Computed values

With DFT (r2SCAN), we obtain for a defect pair of a nitrogen dopant on an oxygen site and an aluminum dopant on a scandium site in bixbyite scandium oxide (charge 0, C1 symmetry, atom: the defect's Al, with 5 O and 1 N as neighbours) a highest single-atom vibrational wavenumber with all other atoms frozen of 431 cm^-1, an Einstein wavenumber along the intermediate principal axis (all other atoms fixed) of 347 cm^-1 and an Einstein-oscillator wavenumber ν̃_E for one atom vibrating along its axis of smallest force constant in an otherwise rigid lattice of 309 cm^-1.
With DFT (r2SCAN), we obtain for a defect pair of a boron-site vacancy and a silicon dopant on a boron site in c-boron nitride (charge -2, Cs symmetry, atom: the defect's Si, with 4 N as neighbours) a highest single-atom vibrational wavenumber with all other atoms frozen of 787 cm^-1, an Einstein wavenumber along the intermediate principal axis (all other atoms fixed) of 679 cm^-1 and an Einstein-oscillator wavenumber ν̃_E for one atom vibrating along its axis of smallest force constant in an otherwise rigid lattice of 581 cm^-1.
Calculations on a defect pair of a fluorine dopant on an oxygen site and a boron dopant on a magnesium site in rock-salt magnesium oxide (charge 0, Cs symmetry, atom: the defect's B, with 2 O and 3 Mg as neighbours) with DFT (r2SCAN) yield a highest single-atom vibrational wavenumber with all other atoms frozen of 841 cm^-1, an Einstein wavenumber along the intermediate principal axis (all other atoms fixed) of 640 cm^-1 and an Einstein-oscillator wavenumber ν̃_E for one atom vibrating along its axis of smallest force constant in an otherwise rigid lattice of 439 cm^-1.
Calculations on a defect pair of a titanium dopant on an indium site and a nitrogen dopant on an oxygen site in c-indium oxide (charge 0, C1 symmetry, atom: the defect's N, with 1 Ti, 3 In and 2 O as neighbours) with DFT (r2SCAN) (remark: the structure may be metastable in r2SCAN) yield a highest single-atom vibrational wavenumber with all other atoms frozen of 695 cm^-1, an Einstein wavenumber along the intermediate principal axis (all other atoms fixed) of 452 cm^-1 and an Einstein-oscillator wavenumber ν̃_E for one atom vibrating along its axis of smallest force constant in an otherwise rigid lattice of 422 cm^-1.
With DFT (r2SCAN), we obtain for a defect pair of a tantalum dopant on a tungsten site and a nitrogen dopant on a sulfur site in tungstenite (tungsten disulfide) (P63/mmc) (2H polytype, at the measured lattice, charge -1, Cs symmetry, atom: the defect's N, with 2 W and 1 Ta as neighbours) a highest single-atom vibrational wavenumber with all other atoms frozen of 602 cm^-1, an Einstein wavenumber along the intermediate principal axis (all other atoms fixed) of 592 cm^-1 and an Einstein-oscillator wavenumber ν̃_E for one atom vibrating along its axis of smallest force constant in an otherwise rigid lattice of 563 cm^-1.
Calculations on a defect pair of a vanadium dopant on a silicon site and a phosphorus dopant on a carbon site in 4H-silicon carbide (P63mc) (4H polytype, charge +2, C3v symmetry, atom: the defect's P, with 3 Si and 1 V as neighbours) with DFT (r2SCAN) yield a highest single-atom vibrational wavenumber with all other atoms frozen of 447 cm^-1, an Einstein wavenumber along the intermediate principal axis (all other atoms fixed) of 445 cm^-1 and an Einstein-oscillator wavenumber ν̃_E for one atom vibrating along its axis of smallest force constant in an otherwise rigid lattice of 421 cm^-1.
With RPBE, we obtain for a defect pair of a substitutional sulfur dopant and a substitutional bismuth dopant in α-germanium (at the measured lattice, charge +1, C3v symmetry, atom: the defect's S, with 3 Ge as neighbours) a largest wavenumber from the one-atom partial Hessian (rest of the 64-site supercell frozen, one k-point) of 257 cm^-1.
Calculations on B on Ga's site next to S on N's site in wurtzite GaN (P63mc) (charge +1, Cs symmetry, atom: the defect's B, with 3 N and 1 S as neighbours) with DFT (r2SCAN) yield a highest single-atom vibrational wavenumber with all other atoms frozen of 703 cm^-1, an Einstein wavenumber along the intermediate principal axis (all other atoms fixed) of 680 cm^-1 and an Einstein-oscillator wavenumber ν̃_E for one atom vibrating along its axis of smallest force constant in an otherwise rigid lattice of 577 cm^-1.